Computed values

We ran r²SCAN+SOC on KNaRbIrH₆ in F4̄3m and found that its E_f is -0.39 eV atom⁻¹.

When Rb₂LiBiCl₆ in Fm3̄m is calculated with r²SCAN, the E_f is -1.81 eV atom⁻¹.

When Li2Ba2BiAs in P-6m2 is calculated with SCAN+rVV10, the E_f is -1.04 eV atom⁻¹.

We ran vdW-DF2 on ordered Ba₀.₅Sr₀.₅ZnSi₀.₅Sn₀.₅ in P3m1 and found that its E_f is -0.49 eV atom⁻¹.

When CaCd2C3N6 in C2/m is calculated with AM05, the E_f is -0.27 eV atom⁻¹.

When Ca₃CoC₄ in C2/m is calculated with vdW-DF-cx, the E_f is -0.15 eV atom⁻¹.

When LaPbSOCl in Pm is calculated with GGA-PBEsol, the E_f is -1.93 eV atom⁻¹.

We ran LDA on ordered K₀.₅Li₀.₅BeP in P3̄m1 (remark: doubtful: it includes the strain energy of another functional's geometry) and found that its E_f is -0.52 eV atom⁻¹.

When CoRh₃Si₈ in Pm3̄m is calculated with GGA-PBEsol, the E_f is -0.58 eV atom⁻¹.

When Ca3SbCl3 in Pm-3m is calculated with LDA (remark: doubtful: it includes the strain energy of another functional's geometry), the E_f is -2.02 eV atom⁻¹.

When NbWIrCu in Pmm2 is calculated with r²SCAN+SOC, the E_f is -0.11 eV atom⁻¹.

When HfPdCuGa₂ in I4̄m2 is calculated with r²SCAN, the E_f is -0.38 eV atom⁻¹.

We ran AM05 on SrCoRuGe₂ in I4̄m2 and found that its E_f is -0.45 eV atom⁻¹.

When Sn4Si3C in P3m1 is calculated with PET-OMAD-S (machine-learned potential), the E_f is 0.42 eV atom⁻¹.

We ran HSE on Zr₃CuZn₂ in P4mm (remark: doubtful: it includes the strain energy of another functional's geometry) and found that its E_f is -0.16 eV atom⁻¹.

When InGa₄BAs₆ in P3m1 is calculated with PET-MAD-S 1.6+D3(BJ) (machine-learned potential), the E_f is -0.25 eV atom⁻¹.

We ran LDA on Zr₃S₄Se₂ in P3m1 (remark: doubtful: it includes the strain energy of another functional's geometry) and found that its E_f is -1.57 eV atom⁻¹.

We ran GGA-PBEsol on ScNbFe₄ in F4̄3m and found that its E_f is -0.23 eV atom⁻¹.

When Sn2PtS4Se2 in C2/m is calculated with GGA-PBEsol (remark: doubtful: it includes the strain energy of another functional's geometry), the E_f is -0.45 eV atom⁻¹.

When GeSc₂Se₄ in R3m is calculated with r²SCAN+rVV10, the E_f is -1.41 eV atom⁻¹.

When HfCo2In in Fm-3m is calculated with r²SCAN+rVV10, the E_f is -0.29 eV atom⁻¹.

When PdGeSe₄ in P2/m is calculated with LDA, the E_f is -0.25 eV atom⁻¹.

When Na2HfAs2 in P-3m1 is calculated with TPSS, the E_f is -0.60 eV atom⁻¹.

We ran rVV10 on ordered VSeBr₀.₇₅Cl₀.₂₅ in Cm and found that its E_f is -0.94 eV atom⁻¹.